Calculated properties

transition-state theory on ωB97M-V//PBE0-D3(BJ) predicts that the gas-phase reaction GeH3F → GeH2 + HF (remark: not checked against measurements) has a log10 of the first-order rate coefficient at the high-pressure limit, in s⁻¹, at 200 °C of -14.0, a log10 of the first-order rate coefficient at the high-pressure limit, in s⁻¹, at 300 °C of -9.1 and a log10 of the first-order rate coefficient at the high-pressure limit, in s⁻¹, at 400 °C of -5.6.